Computed values

ordered Mg$_{0.4}$Zn$_{0.6}$O (space group Cm, no. 8), Mn$_{\mathrm{Zn}}$ (site 1 of 2), substitution level 1/9 by optB88-vdW (remark: doubtful) => theoretical maximum gap around the Fermi energy 0.595 eV; vs experiment: Mg0.4Zn0.6O (alloy, wurtzite, P63mc): optical gap 4.35 eV (film, 298 K, direct-gap plot, excitonic edge, barrier layer, optical transmittance)
ramsdellite titanium dioxide (space group Pnma, no. 62), Ca$_{\mathrm{Ti}}$, 12.5% Ca-doped by N12 => theoretical maximum gap around the Fermi energy 1.589 eV, theoretical energy of the lowest unoccupied state relative to the highest occupied state 0.701 eV; vs experiment: undoped TiO2 (phase not stated): band gap 3.2 eV (pure)